RPBE predicts that an isolated sheet of Sb2Te3 (diantimony tritelluride) has an electron affinity χ of 4.22 eV. r2SCAN+rVV10 predicts that SnPd2Li [Fm-3m, #225] (remark: doubtful: it includes the strain energy of another functional's geometry) has an E_f of -0.65 eV atom⁻¹. HSE06@PBE predicts that a (110) slab of AlTaO4 (aluminum orthotantalate) [I4_1md, #109] (4.6 Å slab) has a calculated energy band gap of 5.67 eV. DFT-PBE gives Zr2Nb2HfN5 [Cm, #8] a density of states within about 0.4 eV of the Fermi energy of 0.335 states/eV per atom. DFT-PBE gives the neutral V_Ga defect in AlGaIn2O6 [R3, #146] (supercell size: 40 atoms) a M_tot per cell of 2.999 μ_B and a highest spin magnetic moment among all atomic sites of 0.410 μ_B. MACE-MPA-0 (machine-learned potential) predicts that Sn3PbTe4 [Pm-3m] has a highest zone-center phonon frequency of the computed cell of 78.93 cm^-1. DFT-r2SCAN predicts that the thortveitite-type magnesium diarsenate (110) surface [C2/m, #12] (5.2 Å slab) has an electron affinity χ of 3.78 eV. DFT-PBEsol gives the N_O defect (next to 1 Fe and 2 Nb) in FeNbO4 (ferric niobate) [Cmmm, #65] (substituted fraction x = 1/24) (remark: doubtful: it includes the strain energy of another functional's geometry) a ΔE_sub of 3.76 eV. DFT-r2SCAN predicts that WTiTe4 [P-6m2] (remark: doubtful: the average over energy may be far from the value at the Fermi level itself, and can even change the other way) has a density of states within about 0.4 eV of the Fermi energy of 0.326 states/eV per atom. PET-MAD-S 1.6+D3(BJ) (machine-learned potential) gives the GeSi2N4 (010) surface [P2_1/m, #11] (4.4 Å slab) a surface energy per unit area of 3.04 J/m². DFT-PBE predicts that the (11-20) surface of ScTe2Sb3Se [R3m] (8.3 Å film) has a VBM depth below vacuum of 4.23 eV. MACE-MPA-0 (machine-learned potential) gives the α-anhydrous cadmium sulfate (100) surface (6.6 Å slab) a surface energy per unit area of 0.36 J/m². rev-vdW-DF2 gives a sheet of BN [P-6m2] (5 layers) a cleavage energy of 0.39 J/m². DFT-HSE06 predicts that Bi2Sb2SeTe5 [Cm, #8] has a calculated lowest direct band-gap energy E_dir of 0.197 eV. PET-OMAD-S (machine-learned potential) predicts that the Sn2La (100) surface [Cmmm, #65] (9.1 Å slab) has a surface energy per unit area of 0.65 J/m². PET-MAD-S 1.6 (machine-learned potential) gives Sc3AlInN5 [Cm] a Hill shear modulus of 139.7 GPa, a Young's modulus E in the Hill approximation of 340.9 GPa, a highest zone-center phonon frequency of the computed cell of 678.5 cm^-1, a mixing enthalpy with respect to C2/m Sc3In2N5 and C2/m Sc3Al2N5 of 25.87 meV atom⁻¹, a Voigt-Reuss-Hill Poisson ratio ν_VRH of 0.220 and a polycrystalline longitudinal sound velocity of 8.620 km s⁻¹. DFT-r2SCAN predicts that a neutral N interstitial in Ru2CoCuAl8 [P4/mmm] (24-atom cell, from the pure elements) has a formation enthalpy of -0.59 eV. DFT-PBEsol gives a (100) slab of arsenopyrite (iron arsenide sulfide) (15.6 Å slab) (remark: doubtful: it includes the strain energy of another functional's geometry) a surface energy per unit area of 1.54 J/m². DFT-PBEsol predicts that GaAlIn6N8 [Cm, #8] (remark: doubtful: the gap is so narrow that the bands may be inverted) has a harmonic mean of the directional hole effective masses of 0.108 m_0. PBEsol+D3 predicts that BiSbSTe2 [R3m, #160] has a harmonic mean of the directional hole effective masses of 0.179 m_0. r2SCAN+D3(BJ) predicts that a (001) slab of Al (aluminium) (6.0 Å slab) has a density of states within about 0.2 eV of the Fermi energy of 0.299 states/eV per atom. DFT-PBEsol predicts that the PdPtTe4 (010) surface [P2_1/c, #14] (6.8 Å slab) has a mean NN distance of 2.675 Å, a film thickness (nucleus to nucleus) of 5.083 Å and a minimum interatomic distance of 2.658 Å. DFT-PBE gives the cubic cadmium difluoride (111) surface (15.9 Å slab) a calculated energy band gap of 2.98 eV. When bulk CdF2 (Fm-3m) is measured, the band gap is 8.0 eV (approximate value). DFT-PBEsol gives the (11-20) surface of WCr2P3 [P-6m2] (6.2 Å film) (remark: doubtful) a surface energy per unit area of 2.69 J/m².